4H-silicon carbide [P6<sub>3</sub>mc, hexagonal], point defect Ca<sub>Si</sub>, k configuration on the Si sublattice, M(q = 0) = 2 μ_B, M(q = -1) = 1 μ_B; DD-r²SCAN (remark: the spin is unsure); (0/−) CTL above the VBM: 1.26 eV; (0/−) CTL below the CBM: 2.24 eV
silicon-I, O<sub>i</sub>–N<sub>Si</sub> center, charge 0, spin 1/2, about C1 symmetry, nucleus: N with 3 Si at 1.79 to 1.85 Å, part of the defect, 3.21 Å from the atom with the most spin; hybrid DFT (HSE06); nitrogen-14 hyperfine interaction tensor eigenvalue closest to zero: 21.1 MHz; principal component of A(¹⁴N) with the second-largest magnitude: 21.1 MHz; principal ¹⁴N hyperfine coupling constant of largest magnitude: 26.3 MHz; core-polarization correction to the ¹⁴N Fermi-contact hyperfine coupling: -1.26 MHz
Co(CH<sub>2</sub>CHCH<sub>2</sub>)(CO)* → Co(CH<sub>2</sub>CHCH<sub>2</sub>)* + CO* on Al/Co-terminated CoAl(110); optB88-vdW//rev-vdW-DF2 (remark: the same calculation in rev-vdW-DF2 missed its lab check; the program warned about an electronic state); activation barrier relative to the adsorbed reactant: 0.30 eV
amorphous In-Ga oxide (In:Ga = 3:1), O atom (bonded to 1 In and 2 Ga; 2.42 Å from the defect) at an O vacancy holding two H (charge 0; as two H on metals; the missing O was bonded to 1 In and 2 Ga; nearest metals Ga at 1.8 Å, In at 2.2 Å, Ga at 2.5 Å, Ga at 2.9 Å and Ga at 3.5 Å); LAK on r²SCAN geometries (remark: such values missed their lab check; a learned potential made the glass); C_Q(¹⁷O): 5.97 MHz
H2 adsorbed on bare Co(0001), coverage 1.19 per nm², reacted: split into 2 × H (on Co), 1 H-H bond opened; r²SCAN+rVV10 (remark: this method missed its lab check; other products may be lower); ΔE<sub>ads</sub>, reactive, from the gas phase (exothermic < 0): -0.92 eV
CH-covered Si-terminated HfSi(210) surface (cell axes b < c < a), slab cell with a surface area of 1.07 nm²; rev-vdW-DF2; electron work function at a surface coverage of 0.9 nm⁻²: 4.41 eV; average net Bader charge on each adsorbate at 0.9 nm^-2: -1.54 e; electron work function at a surface coverage of 3.7 nm⁻²: 4.36 eV; average net Bader charge on each adsorbate at 3.7 nm^-2: -1.54 e; electron work function at a surface coverage of 5.6 nm⁻²: 4.23 eV; average net Bader charge on each adsorbate at 5.6 nm^-2: -1.55 e
Mo_3 cluster on α-cristobalite SiO<sub>2</sub>(101) (2.4 OSiMe3/nm², 2.4 OH/nm²), not reacted with the substrate; rev-vdW-DF2 (remark: the same calculation in r2SCAN+rVV10 missed its lab check; may include a change of the surface itself; an atom lies within the surface; rests on an intact structure that is metastable against reacting with the surface; the program warned about an electronic state; the flat form isn't level); energy of the heaped or upright form less the flat-lying form: -0.58 eV
monoclinic HfO2 [P21/c], Mo on Hf's site, net spin 1 μB at charge -3 and 0 μB at charge -4, in a metastable form at charge -3; DFT (r2SCAN) (remark: one charge is never the lowest (negative U); one charge would lose its carrier to a band; such barriers missed their lab check, and real ones can be far lower); E<sub>b</sub>,n (classical, CC diagram, q = -3 before capture): 0.29 eV; nonradiative electron capture barrier in the Marcus approximation, charge state -3 before capture: 0.29 eV